Relaxed structures from a DFT study of these cases:
- solid La(C9H19N2)(C5Me5)2 (C9H19N2 has SMILES CCC(=NC(C)C)[N-]C(C)C); molecular crystal, hypothetical packing copied from the Y analogue
- gaseous La(C9H19N2)(C5Me5)2 (C9H19N2 has SMILES CCC(=NC(C)C)[N-]C(C)C); hypothetical packing copied from the Y analogue

They can include metastable forms, forms that only their symmetry keeps from distorting, and reference structures, such as a clean host or a free molecule. Many lattices were held, and may come from another functional.

The crystal (LaC29H49N2), relaxed in rev-vdW-DF2 with the lattice free:
{"group": "P2_1/c", "cell": {"a": 10.183, "b": 26.216, "c": 13.171, "beta": 126.12}, "sites": [["C", "4e", 0.0275, 0.2175, 0.1904], ["C", "4e", 0.0287, 0.7007, 0.0444], ["C", "4e", 0.0666, 0.6686, 0.4859], ["C", "4e", 0.0704, 0.6346, 0.5797], ["C", "4e", 0.075, 0.1829, 0.1342], ["C", "4e", 0.0877, 0.1304, 0.6152], ["C", "4e", 0.1003, 0.1588, 0.519], ["C", "4e", 0.1443, 0.7247, 0.3949], ["C", "4e", 0.1467, 0.2466, 0.3091], ["C", "4e", 0.1624, 0.5135, 0.1532], ["C", "4e", 0.192, 0.0958, 0.4338], ["C", "4e", 0.202, 0.6949, 0.5047], ["C", "4e", 0.2225, 0.0271, 0.2052], ["C", "4e", 0.2273, 0.0139, 0.9205], ["C", "4e", 0.2441, 0.7374, 0.882], ["C", "4e", 0.248, 0.1711, 0.1866], ["C", "4e", 0.2491, 0.5194, 0.8832], ["C", "4e", 0.2612, 0.0327, 0.3359], ["C", "4e", 0.2646, 0.5425, 0.2741], ["C", "4e", 0.2903, 0.5309, 0.3902], ["C", "4e", 0.3574, 0.5869, 0.2927], ["C", "4e", 0.3643, 0.0957, 0.5544], ["C", "4e", 0.3678, 0.6993, 0.6272], ["C", "4e", 0.38, 0.6081, 0.198], ["C", "4e", 0.3976, 0.5683, 0.48], ["C", "4e", 0.4377, 0.1453, 0.0173], ["C", "4e", 0.4396, 0.6031, 0.42], ["C", "4e", 0.4643, 0.567, 0.6163], ["C", "4e", 0.4749, 0.1339, 0.5496], ["H", "4e", 0.012, 0.7289, 0.9759], ["H", "4e", 0.0207, 0.1038, 0.9659], ["H", "4e", 0.024, 0.7209, 0.1153], ["H", "4e", 0.0345, 0.6136, 0.9322], ["H", "4e", 0.0451, 0.6559, 0.6391], ["H", "4e", 0.0811, 0.0136, 0.6544], ["H", "4e", 0.085, 0.5392, 0.0727], ["H", "4e", 0.0873, 0.2235, 0.8275], ["H", "4e", 0.0986, 0.0117, 0.1384], ["H", "4e", 0.1073, 0.1569, 0.688], ["H", "4e", 0.1243, 0.5344, 0.8193], ["H", "4e", 0.1509, 0.6838, 0.0915], ["H", "4e", 0.1517, 0.0392, 0.8388], ["H", "4e", 0.1535, 0.0027, 0.9535], ["H", "4e", 0.1766, 0.0992, 0.6617], ["H", "4e", 0.1902, 0.6164, 0.6446], ["H", "4e", 0.1924, 0.7291, 0.7831], ["H", "4e", 0.2159, 0.2222, 0.3935], ["H", "4e", 0.2218, 0.1775, 0.5709], ["H", "4e", 0.2303, 0.064, 0.1695], ["H", "4e", 0.2374, 0.0086, 0.6331], ["H", "4e", 0.2377, 0.2342, 0.8018], ["H", "4e", 0.2527, 0.7005, 0.927], ["H", "4e", 0.2574, 0.1413, 0.1327], ["H", "4e", 0.27, 0.6032, 0.1011], ["H", "4e", 0.2781, 0.5167, 0.9779], ["H", "4e", 0.3083, 0.0007, 0.2075], ["H", "4e", 0.3094, 0.2054, 0.1832], ["H", "4e", 0.316, 0.1327, 0.9875], ["H", "4e", 0.3201, 0.1588, 0.2856], ["H", "4e", 0.3297, 0.0368, 0.9969], ["H", "4e", 0.3326, 0.5471, 0.8862], ["H", "4e", 0.361, 0.1051, 0.634], ["H", "4e", 0.3674, 0.7283, 0.6885], ["H", "4e", 0.37, 0.7494, 0.4274], ["H", "4e", 0.3705, 0.5723, 0.6329], ["H", "4e", 0.3891, 0.046, 0.3998], ["H", "4e", 0.4019, 0.6338, 0.8615], ["H", "4e", 0.41, 0.6634, 0.6808], ["H", "4e", 0.4114, 0.649, 0.2127], ["H", "4e", 0.4161, 0.057, 0.5726], ["H", "4e", 0.4227, 0.159, 0.9321], ["H", "4e", 0.427, 0.1731, 0.5342], ["H", "4e", 0.4434, 0.0968, 0.8305], ["H", "4e", 0.4602, 0.7117, 0.614], ["H", "4e", 0.4705, 0.1785, 0.0797], ["H", "4e", 0.4773, 0.0298, 0.8419], ["H", "4e", 0.4798, 0.5882, 0.2033], ["H", "4e", 0.486, 0.1249, 0.4732], ["La", "4e", 0.1059, 0.6206, 0.3112], ["N", "4e", 0.0748, 0.1251, 0.4208], ["N", "4e", 0.1497, 0.0693, 0.3313]]}

A free molecule (29 C, 49 H, 1 La and 2 N atoms), relaxed in rev-vdW-DF2:
81
pbc="F F F"
H 4.524 3.034 1.176
H 3.699 1.588 1.804
H 4.064 1.715 0.073
H 0.045 3.393 4.132
H -1.175 2.919 2.92
H 0.211 3.916 2.434
H 0.738 -0.262 3.498
H -0.896 0.459 3.442
H 0.24 0.923 4.733
H 2.218 0.178 -2.859
H 2.193 1.517 -4.036
H 0.661 0.864 -3.406
H 1.02 4.161 -1.613
H 0.03 3.232 -2.758
H 1.611 3.881 -3.274
H 0.317 -4.247 2.763
H -1.147 -3.344 2.354
H 0.156 -2.554 3.264
H -0.473 -5.28 -0.371
H -1.308 -4.154 -1.452
H -1.725 -4.21 0.275
H 3.677 -1.997 2.006
H 2.292 -1.816 3.096
H 2.813 -0.453 2.079
H 1.636 -3.865 -2.839
H 1.513 -2.125 -3.155
H 0.044 -3.103 -2.959
H 4.227 -1.866 -0.489
H 3.446 -0.294 -0.719
H 3.416 -1.504 -2.022
H -3.159 1.035 -3.694
H -1.595 0.213 -3.712
H -1.706 1.897 -3.156
H -1.644 2.994 0.345
H -3.31 3.245 -0.22
H -1.978 3.151 -1.388
H -3.858 -1.796 -3.057
H -3.185 -2.968 -1.91
H -2.122 -2.127 -3.057
H -4.424 0.995 1.983
H -2.84 1.767 2.178
H -3.078 0.071 2.663
H -4.755 -1.919 1.012
H -3.178 -2.23 1.747
H -3.619 -3.028 0.223
H 2.123 3.561 1.611
H 2.482 3.69 -0.105
H 1.746 1.966 3.05
H 2.794 2.329 -1.761
N 0.55 1.4 1.383
N 1.049 1.537 -0.835
C 3.746 2.287 0.957
C -0.099 3.085 3.084
C 0.165 0.66 3.667
C 1.703 1.107 -3.139
C 1.063 3.428 -2.432
C -0.052 -3.255 2.441
C -0.89 -4.257 -0.439
C 2.672 -1.547 2.099
C 1.068 -2.952 -2.579
C 3.344 -1.371 -0.932
C -2.213 0.921 -3.134
C -2.361 2.728 -0.45
C -2.997 -2 -2.395
C -3.334 0.825 1.899
C -3.687 -2.082 0.778
C 2.391 2.973 0.723
C 0.682 1.796 2.782
C 1.729 2.116 -1.989
C 1.287 1.969 0.414
C 0.584 -2.821 1.151
C 0.169 -3.235 -0.15
C 1.769 -2.042 1.007
C 1.084 -2.691 -1.1
C 2.078 -1.961 -0.383
C -2.468 0.447 -1.733
C -2.563 1.244 -0.556
C -2.818 -0.896 -1.394
C -2.961 0.389 0.513
C -3.125 -0.93 -0.003
La -0.323 -0.425 -0.102
